crystal  symmetry  theory  result
CaO₆Ra₂W  Fm3̄m, no. 225  PET-MAD-S 1.6 (machine-learned potential)  Voigt–Reuss–Hill shear modulus 55.97 GPa; E_Hill 139.2 GPa; elastic constant C11 188.2 GPa; elastic constant C12 41.59 GPa; elastic constant C44 46.67 GPa; Poisson's ratio (Hill) 0.244
N₇Nb₄TaV₂  P6̄m2, no. 187  PBEsol  Voigt–Reuss–Hill shear modulus 233.4 GPa; E_Hill 569.9 GPa; elastic constant C11 611.0 GPa; elastic constant C12 210.8 GPa; elastic constant C13 151.0 GPa
Ag₆Ba₂La  P6/mmm, no. 191  MACE-MPA-0 (machine-learned potential)  Voigt–Reuss–Hill shear modulus 13.64 GPa; E_Hill 36.11 GPa; elastic constant C11 62.99 GPa; elastic constant C12 37.05 GPa; elastic constant C13 22.50 GPa; elastic constant C33 36.67 GPa
Al₃CuY₂  P3m1, no. 156  PET-OMat-S (machine-learned potential)  Voigt–Reuss–Hill shear modulus 52.00 GPa; E_Hill 126.3 GPa; elastic constant C11 153.7 GPa; elastic constant C12 50.25 GPa; elastic constant C13 44.83 GPa; elastic constant C33 96.02 GPa
Y6C2PS3  C2/m  MACE-MPA-0 (machine-learned potential)  Voigt–Reuss–Hill shear modulus 66.97 GPa; E_Hill 162.2 GPa; Poisson's ratio (Hill) 0.211; isotropic aggregate V_P 6.223 km/s; transverse wave speed c_T in a polycrystalline solid 3.766 km/s; elastic Debye temperature θ_D 456.1 K
MoSe₄Te₂W₂  Cm, no. 8  PET-OMAD-S+D3(BJ) (machine-learned potential)  Voigt–Reuss–Hill shear modulus 43.74 GPa; E_Hill 109.1 GPa; maximum zone-centre phonon frequency ω_max of the modelled cell 313.9 1/cm; Poisson's ratio (Hill) 0.247
NaCl-type PSc  -  PET-OMat-S (machine-learned potential)  Voigt–Reuss–Hill shear modulus 58.98 GPa; E_Hill 145.4 GPa; elastic constant C11 205.1 GPa; elastic constant C12 33.25 GPa; elastic constant C44 45.67 GPa; Poisson's ratio (Hill) 0.232
IrLuO₁₂Sc₅  P1, no. 1  r2SCAN  Voigt–Reuss–Hill shear modulus 78.31 GPa; E_Hill 204.4 GPa; largest local spin magnetic moment μ_spin 1.347 μ_B; energy relative to the composition-weighted average of Sc₆IrO₁₂ and Lu₆IrO₁₂ in their R3̄ forms 3.028 meV per atom; Poisson's ratio (Hill) 0.305; isotropic aggregate V_P 6.862 km/s